Calculated properties

HSE06 predicts that CsNa2RhCl6 [R-3] (at 6 GPa) has a calculated energy band gap of 3.71 eV. PBEsol predicts that B3 BeSe (-1.2% biaxial strain in the (111) plane) has a ΔE vs. the undeformed cell of 3.619 meV atom⁻¹ and an average in-plane stress (tensile positive) of -2.405 GPa. HSE06 predicts that AsB<sub>4</sub>PSb<sub>2</sub> [No. 38] (-1.5% biaxial strain in the (010) plane) has a calculated energy band gap of 1.11 eV. HSE06+D3(BJ) predicts that Ga<sub>5</sub>InSSe<sub>5</sub> [No. 8] has a mean atomic volume of 23.8 Å^3/atom. PBEsol predicts that Al<sub>2</sub>C<sub>4</sub>MoTi<sub>5</sub> [No. 164] (remark: without LO-TO splitting) has a highest Γ-point phonon frequency of 681 cm-1. r2SCAN gives BiCsF<sub>6</sub>Zn [No. 149] (-1.5% biaxial strain in the (10-10) plane) a c lattice constant of 6.261 Å, a crystallographic density D<sub>x</sub> of 4.653 g/cm³, a mean nearest-neighbor separation of 2.171 Å, a smallest first-neighbour distance of zinc of 2.037 Å, a maximum distance from Zn to its first-shell neighbors of 2.048 Å and a strain along the (10-10) plane normal of 1.728 %. PBEsol+D3(BJ) gives Li5BrI4 [I4/mmm] (remark: doubtful) an electron effective mass of 0.63 m0. PBEsol predicts that AlBiCdS [No. 160] has a ΔH<sub>f</sub> of -0.29 eV/atom. HSE06 predicts that Sr4CdCuP2As2 [Pm] has a ΔH<sub>f</sub> of -0.88 eV/atom. SevenNet-l3i5 (machine-learned potential) gives ordered Ga<sub>0.25</sub>Al<sub>0.75</sub>As<sub>0.75</sub>Sb<sub>0.25</sub> [No. 8] (-0.5% biaxial strain in the (100) plane) (remark: without LO-TO splitting) a highest Γ-point phonon frequency of 333 cm-1. r²SCAN+D3(BJ) gives Te<sub>2</sub>Ti<sub>3</sub> [No. 139] a density of states within about 0.4 eV of the Fermi energy of 0.766 states/eV per atom and a max. Γ phonon freq. (computed cell) of 296.4 cm-1. r2SCAN predicts that Sr4La2AlInO2 [I4/mmm] has a mean atomic volume of 27.0 Å^3/atom.